Calculations on Hf4S in P2/c with r²SCAN yield a shortest interatomic distance d_min of 2.499 Å.
Calculations on CoCr2Se4 in C2/m with r²SCAN yield a shortest interatomic distance d_min of 2.479 Å.